| Formula | Case | Method | Remark | Result |
|---|---|---|---|---|
| InGaZnO4 in a low-density amorphous state at 5.53 g/cm³ | In atom (neighbours O at 2.14, 2.14, 2.19, 2.31 and 2.38 Å; H at 1.81 Å; nearest metal Zn at 3.17 Å; 1.81 Å from the defect) at interstitial H (charge -1; as H on metal; nearest metals In at 1.8 Å, In at 2.0 Å, In at 3.3 Å, Zn at 3.4 Å and Ga at 3.4 Å) | LAK on r2SCAN geometries | such values missed their lab check, which had only other elements; a learned potential made the glass; usually not the lowest form at this charge | quadrupole coupling constant C_Q of ¹¹⁵In -156 MHz; quadrupole asymmetry parameter η 0.28 |
| amorphous mixed oxide of indium, gallium and zinc in the atomic proportions 10:1:1 | In atom (bonded to 6 O; to 5 O without the defect; 3.08 Å from the defect) at interstitial H (charge +1; as a hydroxyl; nearest metals In at 2.5 Å, In at 2.6 Å, Zn at 2.8 Å, In at 3.1 Å and Ga at 3.3 Å) | HSE06 on r2SCAN geometries | such values missed their lab check, which had only other elements; a learned potential made the glass; the sign means little, as η is near 1 | quadrupole coupling constant C_Q of ¹¹⁵In 248 MHz |